DFT-r2SCAN gives Sr2AgSn6 in Amm2 a σ_abs/V for a small spherical nanoparticle in water at λ = 400–700 nm of 20 μm²/μm³ and a σ_abs/V for a small spherical nanoparticle in water at λ = 700–1350 nm of 3.6 μm²/μm³.
r²SCAN+U+rVV10 gives Tl2VIBr5 in No. 44 a magnetization M of 0.00 μB/atom.
DFT-r2SCAN predicts that HfNi5P in No. 123 has a real dielectric function ε1(633 nm) of 5.5 and an ε″(633 nm) of 26.
DFT-r2SCAN gives CaMnPd6 in No. 123 a plasma frequency ωp of 4.13 eV, a Fermi-surface rms average of vF of 3.77 ×10⁵ m/s, a resistivity–mean free path product (ρλ) of 13.7 ×10⁻¹⁶ Ω m², a lowest Drude plasma frequency of 3.29 eV, a Drude plasma energy (maximum over directions) of 4.49 eV and a ρλ product along the best axis of 11.3 ×10⁻¹⁶ Ω m².
DFT-r2SCAN gives NbRuAu in No. 63 an interband ε2 at 0.5 eV of 55, an interband ε2 at 0.75 eV of 38, an interband ε2 at 1 eV of 29, an interband ε2 at 1.25 eV of 36, an interband ε2 at 1.5 eV of 40 and an interband ε2 at 2 eV of 39.
r²SCAN+rVV10 predicts that K3LaSm2S6 in No. 12 (remark: 4f levels left out) has a calculated energy band gap of 2.69 eV.
r²SCAN+rVV10 shifted to the HSE06 gap predicts that NaLiHgTe2 in No. 12 has a calculated optical absorption onset relative to Eg of 0.37 eV, a direct-transition absorption onset at α = 10 × 10⁴ cm⁻¹ of 2.18 eV, a direct absorption coefficient at 589 nm of 7.6 per μm and a η_max of an ideal 0.5 μm thick solar cell (direct transitions only) of 23.1 %.
r²SCAN+rVV10 gives La3ScTe4 in No. 65 a stiffness coefficient c44 of 9.9 GPa, a stiffness coefficient c55 of 70.1 GPa and a stiffness coefficient c66 of 8.6 GPa.
r²SCAN+rVV10 predicts that NiP2S6 in No. 5 has a G-modulus of 17.5 GPa, an elastic modulus of 44.0 GPa, a Poisson's ratio ν of 0.26, a crystallographic density Dx of 2.89 g/cm^3, a B of 25.0 GPa and a universal anisotropy index A^U of 6.3.
r²SCAN+rVV10 gives Cs2Hg2SnI4 in I4/mmm a density of states at the Fermi energy including spin-orbit interaction of 0.03 per eV per atom.
DFT-r2SCAN predicts that TiTcRhSn in No. 216 has a 3d-projected electron count per Ti site in the occupied bands of 2.7, a barycentre of the filled part of the Ti 3d band referenced to the Fermi energy of -2.75 eV, a 4d-projected electron count per Tc site in the occupied bands of 6.5, a barycentre of the filled part of the Tc 4d band referenced to the Fermi energy of -2.39 eV, a 4d-projected electron count per Rh site in the occupied bands of 8.4 and a barycentre of the filled part of the Rh 4d band referenced to the Fermi energy of -3.63 eV.
DFT-r2SCAN gives ZrFeAl in Imma a real dielectric function ε1(633 nm) of -1.3 and an ε″(633 nm) of 21.
DFT-r2SCAN gives Ti4CuInC2 in No. 187 a worst-axis ρ0λ of 65.9 ×10⁻¹⁶ Ω m² and a spin polarization of the current of 9 %.
r²SCAN+rVV10 predicts that GdErH2I4 in No. 187 has an ab-plane hole mass of 1.4 m0 and a m*h,∥c of 1.1 m0.
r²SCAN+rVV10 predicts that CsRbAuSb in No. 11 has a 5p-projected electron count per Cs site in the occupied bands of 6.0, a Cs 5p-band center vs. VBM (occupied states) of -9.90 eV, a 4p-projected electron count per Rb site in the occupied bands of 6.0, a Rb 4p-band center vs. VBM (occupied states) of -12.20 eV, a 5d-projected electron count per Au site in the occupied bands of 9.8 and an Au 5d-band center vs. VBM (occupied states) of -3.80 eV.
DFT-r2SCAN gives FePd3 in No. 166 an interband ε2 at 0.5 eV of 57, an interband ε2 at 0.75 eV of 46, an interband ε2 at 1 eV of 38, an interband ε2 at 1.25 eV of 34, an interband ε2 at 1.5 eV of 26 and an interband ε2 at 2 eV of 21.